Relaxed structures from a DFT study of the reaction O-H* + ZnEt2 → O-ZnEt* + C2H6 (first ligand exchange) on GaN(0001), with OH on three in four of the top Ga atoms and H2O on the rest

They can include metastable forms and reference structures, such as a clean host or a free molecule. Learned potentials proposed many of the starting structures, and made any amorphous part.

A slab (C2Ga48H28N48O12Zn), relaxed in r2SCAN+rVV10 with the first 57 atoms held:
139
Lattice="11.0056 0 0 -5.5028 9.5311 0 0 0 30" pbc="T T F"
H 1.828 0.011 6
H -0.904 1.588 6.001
H 1.827 3.166 6.001
H 7.331 3.188 6
H 4.599 4.765 6.001
H 7.33 6.343 6
H 1.828 6.365 6.001
H -0.904 7.942 6.001
H 1.828 9.52 6.001
N 7.339 0.003 7.021
N 4.586 1.588 6.954
N 10.085 1.588 7.021
N 1.836 3.18 7.021
N 7.339 3.174 7.02
N -0.917 4.766 6.954
N 4.582 4.765 7.021
N -3.667 6.357 7.02
N 1.836 6.351 7.021
N -0.921 7.942 7.021
N 4.586 7.943 6.954
N -3.667 9.528 7.02
Ga 3.708 0.068 7.604
Ga 0.917 1.588 7.64
Ga 6.341 1.589 7.604
Ga 3.708 3.109 7.604
Ga -1.795 3.245 7.604
Ga 0.839 4.766 7.604
Ga 6.42 4.765 7.64
Ga -1.795 6.286 7.604
Ga 3.708 6.422 7.604
Ga 0.917 7.943 7.64
Ga 6.342 7.943 7.604
Ga 3.708 9.463 7.604
N 3.668 0 9.56
N 9.171 0 9.56
N 0.917 1.589 9.56
N 6.42 1.589 9.56
N -1.834 3.177 9.56
N 3.668 3.177 9.56
N 0.917 4.766 9.56
N 6.42 4.766 9.56
N -1.834 6.354 9.56
N 3.668 6.354 9.56
N -4.586 7.943 9.56
N 0.917 7.943 9.56
Ga 1.834 0 10.198
Ga 7.337 0 10.198
Ga -0.917 1.589 10.198
Ga 4.586 1.589 10.198
Ga 1.834 3.177 10.198
Ga 7.337 3.177 10.198
Ga -0.917 4.766 10.198
Ga 4.586 4.766 10.198
Ga -3.669 6.354 10.198
Ga 1.834 6.354 10.198
Ga -0.917 7.943 10.198
Ga 4.586 7.943 10.198
N -0.914 1.602 12.137
N 4.586 1.589 12.146
N 1.836 3.172 12.144
N 7.331 3.168 12.143
N -0.915 4.768 12.144
N 4.585 4.773 12.139
N -3.663 6.344 12.135
N 1.826 6.353 12.145
N -0.908 7.947 12.14
N 4.586 7.95 12.141
N -3.672 9.525 12.136
N 1.831 9.526 12.146
Ga 3.665 -0.001 12.786
Ga 9.173 0.017 12.776
Ga 0.917 1.579 12.784
Ga 6.415 1.579 12.806
Ga -1.84 3.187 12.793
Ga 3.674 3.181 12.783
Ga 0.916 4.761 12.795
Ga 6.421 4.76 12.783
Ga -1.826 6.361 12.787
Ga 3.662 6.364 12.778
Ga 0.919 7.94 12.814
Ga 6.425 7.928 12.776
N 3.652 0.001 14.72
N 9.187 0.034 14.716
N 0.923 1.569 14.722
N 3.678 3.195 14.734
N 9.152 3.198 14.737
N 6.417 4.755 14.715
N -1.822 6.368 14.724
N 3.663 6.385 14.721
N 6.427 7.907 14.72
N 6.407 1.564 14.766
N 0.92 4.743 14.753
N 0.924 7.933 14.765
Ga 1.845 3.155 15.308
Ga 4.591 4.796 15.343
Ga 4.594 7.963 15.284
Ga -0.909 1.624 15.369
Ga 4.564 1.585 15.378
Ga 7.316 3.171 15.37
Ga -0.925 4.779 15.381
Ga 1.841 6.339 15.407
Ga 7.351 6.326 15.361
Ga -0.924 7.959 15.383
Ga -3.672 9.507 15.37
Ga 1.858 9.515 15.392
O 7.739 0.017 17.206
O 4.253 1.637 17.204
O -0.637 1.894 17.172
O 1.985 2.844 17.226
O 7.21 3.219 17.222
O 4.672 4.96 17.172
O -0.923 5.082 17.206
O 7.453 6.127 17.211
O 2.075 6.223 17.217
O -1.015 8.238 17.199
O 4.714 8.26 17.197
O -3.951 9.371 17.201
H 2.865 2.32 17.382
H -2.626 5.868 17.406
H 5.596 8.76 17.373
H 1.219 2.296 17.511
H 3.859 5.377 17.516
H 3.92 8.789 17.462
H 4.281 0.732 17.555
H 6.938 2.362 17.578
H 1.317 5.783 17.623
H -3.29 8.772 17.579
H 9.558 1.828 17.689
H -0.897 4.24 17.679
H -0.818 7.438 17.701
H 1.6 9.026 17.71
Zn 6.34 4.812 18.314
H 4.943 2.69 20.012
H 3.982 4.145 20.18
C 6.137 4.513 20.23
C 4.899 3.657 20.523
H 7.034 4.021 20.621
H 6.067 5.467 20.76
H 4.775 3.454 21.592

A slab (C2Ga48H28N48O12Zn), relaxed in r2SCAN+rVV10 with the first 57 atoms held:
139
Lattice="11.0056 0 0 -5.5028 9.5311 0 0 0 30" pbc="T T F"
H 1.828 0.011 6
H -0.904 1.588 6.001
H 1.827 3.166 6.001
H 7.331 3.188 6
H 4.599 4.765 6.001
H 7.33 6.343 6
H 1.828 6.365 6.001
H -0.904 7.942 6.001
H 1.828 9.52 6.001
N 7.339 0.003 7.021
N 4.586 1.588 6.954
N 10.085 1.588 7.021
N 1.836 3.18 7.021
N 7.339 3.174 7.02
N -0.917 4.766 6.954
N 4.582 4.765 7.021
N -3.667 6.357 7.02
N 1.836 6.351 7.021
N -0.921 7.942 7.021
N 4.586 7.943 6.954
N -3.667 9.528 7.02
Ga 3.708 0.068 7.604
Ga 0.917 1.588 7.64
Ga 6.341 1.589 7.604
Ga 3.708 3.109 7.604
Ga -1.795 3.245 7.604
Ga 0.839 4.766 7.604
Ga 6.42 4.765 7.64
Ga -1.795 6.286 7.604
Ga 3.708 6.422 7.604
Ga 0.917 7.943 7.64
Ga 6.342 7.943 7.604
Ga 3.708 9.463 7.604
N 3.668 0 9.56
N 9.171 0 9.56
N 0.917 1.589 9.56
N 6.42 1.589 9.56
N -1.834 3.177 9.56
N 3.668 3.177 9.56
N 0.917 4.766 9.56
N 6.42 4.766 9.56
N -1.834 6.354 9.56
N 3.668 6.354 9.56
N -4.586 7.943 9.56
N 0.917 7.943 9.56
Ga 1.834 0 10.198
Ga 7.337 0 10.198
Ga -0.917 1.589 10.198
Ga 4.586 1.589 10.198
Ga 1.834 3.177 10.198
Ga 7.337 3.177 10.198
Ga -0.917 4.766 10.198
Ga 4.586 4.766 10.198
Ga -3.669 6.354 10.198
Ga 1.834 6.354 10.198
Ga -0.917 7.943 10.198
Ga 4.586 7.943 10.198
N -0.919 1.599 12.137
N 4.587 1.586 12.144
N 1.839 3.166 12.13
N 7.329 3.181 12.149
N -0.919 4.775 12.139
N 4.597 4.766 12.141
N 1.833 6.349 12.134
N -0.92 7.946 12.142
N 4.585 7.949 12.138
N -3.669 9.525 12.141
N 1.833 9.53 12.143
N 7.337 6.346 12.152
Ga 3.666 0.003 12.8
Ga 9.177 0.008 12.78
Ga 0.917 1.583 12.78
Ga 6.416 1.59 12.794
Ga -1.838 3.192 12.787
Ga 3.673 3.179 12.784
Ga 0.917 4.748 12.767
Ga 6.421 4.766 12.828
Ga -1.833 6.36 12.808
Ga 3.675 6.356 12.769
Ga 0.913 7.937 12.771
Ga 6.416 7.936 12.795
N 3.661 0.003 14.75
N 9.177 0.025 14.731
N 0.911 1.58 14.71
N -1.836 3.21 14.723
N 3.675 3.182 14.717
N 0.93 4.735 14.701
N 3.669 6.363 14.704
N 0.922 7.926 14.714
N 6.4 7.933 14.734
N 6.417 1.573 14.751
N 6.417 4.76 14.794
N -1.825 6.367 14.76
Ga -0.912 1.623 15.338
Ga 1.84 6.331 15.265
Ga 1.843 9.52 15.296
Ga 4.573 1.598 15.385
Ga 1.843 3.149 15.358
Ga 7.351 3.163 15.407
Ga -0.901 4.775 15.377
Ga 4.565 4.776 15.378
Ga -3.67 6.367 15.416
Ga -0.914 7.954 15.396
Ga 4.575 7.953 15.376
Ga -3.689 9.524 15.361
O 1.66 0.021 17.198
O -0.843 1.84 17.178
O 4.561 1.873 17.213
O 1.895 2.919 17.207
O 7.589 3.033 17.221
O -0.601 4.994 17.196
O 4.222 4.995 17.188
O 1.795 6.063 17.194
O -3.666 6.702 17.214
O 4.182 8.045 17.178
O -0.55 8.223 17.19
O 1.915 9.219 17.212
H 2.817 2.66 17.414
H 0.939 5.549 17.379
H 2.611 5.518 17.409
H 2.774 8.676 17.385
H 9.281 2.088 17.518
H -3.865 8.642 17.546
H 1.095 8.703 17.452
H 6.811 2.635 17.634
H 4.42 7.227 17.635
H 4.528 1.023 17.673
H -0.709 4.156 17.663
H 4.49 4.226 17.706
H -3.403 5.945 17.748
H -1.066 7.652 17.77
Zn 0.799 1.513 18.311
H 2.819 0.168 20.201
C 0.943 1.294 20.244
H -4.115 8.683 20.187
C 1.804 0.076 20.6
H -0.054 1.183 20.681
H 1.367 2.196 20.695
H -3.605 9.46 21.681
